At the r2SCAN+rVV10 level, a sheet of PtSn2S3Se3 (space group Cm) (1 layer) shows a mean electron effective mass of 0.99 m_e.

At the PBEsol level, a sheet of As2S3 shows a mean electron effective mass of 0.90 m_e.

According to PBEsol, AuAgK4As2 (space group C2/m) has a mean electron effective mass of 0.31 m_e.

According to LDA, GaAlInSc2N5 (space group Imm2) has a mean electron effective mass of 0.44 m_e.

At the PW91 level, Na5Cl3I2 (space group C2/m) shows a mean electron effective mass of 0.35 m_e.

According to LDA, HfSrSi3O9 (space group P-6c2) has a mean electron effective mass of 0.51 m_e.

At the GLLB-SC level, a sheet of MoSeTe (space group P-3m1) (2 layers) shows a mean electron effective mass of 0.62 m_e.

At the PBEsol level, HfZr2O6 (space group C2) shows a mean electron effective mass of 0.63 m_e.

At the PBE level, Cd2HF3 (space group Pn-3m) shows a mean electron effective mass of 0.87 m_e.

According to r2SCAN, Al3InGa2P3As3 (space group Cm) (remark: doubtful) has a mean electron effective mass of 0.30 m_e.

At the PBEsol+D3(BJ) level, Al2Ga2Sb3As (space group Fmm2) (remark: doubtful: the gap is so narrow that the bands may be inverted) shows a mean electron effective mass of 0.11 m_e.

At the rev-vdW-DF2 level, a sheet of CdCl2 (space group R-3m) (2 layers) shows a mean electron effective mass of 0.40 m_e.

According to r2SCAN+D3(BJ), Sn5MgO6 (space group Pmm2) (remark: doubtful: the gap is so narrow that the bands may be inverted) has a mean electron effective mass of 0.37 m_e.

According to LDA, SnGe4STe4 (space group Cm) has a mean electron effective mass of 0.16 m_e.

According to LDA, a sheet of Sb2S3 (space group P-3m1) (1 layer) has a mean electron effective mass of 0.15 m_e.

According to PBE, Al6GaInB4As12 (space group P1) has a mean electron effective mass of 0.12 m_e.

According to PBE+D3(BJ), a sheet of W2S3Se (space group Cm) (3 layers) (remark: doubtful) has a mean electron effective mass of 0.54 m_e.

At the PBE level, Al2CS (space group P3m1) shows a mean electron effective mass of 0.39 m_e.

At the PBE level, Na3Ta2SbO9 (space group P-3m1) shows a mean electron effective mass of 0.82 m_e.

At the r2SCAN level, ZnMg3Cl8 (space group P1) shows a mean electron effective mass of 0.48 m_e.

At the PBE level, Li4Bi2NbSbO12 (space group Imm2) shows a mean electron effective mass of 0.66 m_e.

According to PBE+D3(BJ), rhombohedral BiI3 (space group R-3) has a mean electron effective mass of 0.49 m_e.

At the r2SCAN+D3(BJ) level, a sheet of MoWS2Te2 (space group Cm) (1 layer) shows a mean electron effective mass of 0.47 m_e.

According to r2SCAN, InScY2Ba4Se10 (space group Cm) has a mean electron effective mass of 0.54 m_e.